Simulation summary

| Crystal | Case | Theory | Remark | Result |
|---|---|---|---|---|
| otherwise H-covered Si(110) | band of the Si-Si stretch of SiH3 bonded to Si (mixed with the Ge-Si stretch of SiH2 bonded to Ge and Si; one mode per cell) at the reacting site after the step Si2H6(g) → Si2H5* + H* (at two bonded surface atoms (bare Ge and bare Ge)), 1.3 nm² cell | rev-vdW-DF2 | the product may have lower forms | average bond length for the stretching mode 2.350 Å |
| amorphous Ga-Zn-O with Ga:Zn = 1:2 | O atom (bonded to 2 Ga and 1 Zn; 3.08 Å from the defect) at an O vacancy holding one H (charge +1; as H on metal; the missing O was bonded to 2 Ga and 1 Zn; nearest metals Ga at 1.7 Å, Zn at 2.9 Å, Ga at 3.0 Å, Zn at 3.4 Å and Zn at 3.4 Å) | HSE06 on r2SCAN geometries | such values missed their lab check; a learned potential made the glass | ¹⁷O QCC (C_Q) -3.76 MHz |
| surface-hydroxylated (0001) α-Al2O3 (areal density of bridging OH = 15.3 nm⁻²) | F atom (bonded to Ti; accepting 2 H bonds from O; one of 2 alike) of intact adsorbed TiF4, surface coverage 0.73 nm⁻² | r2SCAN ΔSCF on r2SCAN+rVV10 geometries | its lab check passed, but had no case like this | F 1s XPS binding energy referred to the vacuum level of the surface before adsorption and calibrated to a single measured peak 689.10 eV |
| bare InAs(110) | - | r2SCAN+rVV10 | a thin slab's edges, which may be those of its other face | EV relative to E_vac -5.11 eV; CBM energy relative to vacuum -4.15 eV |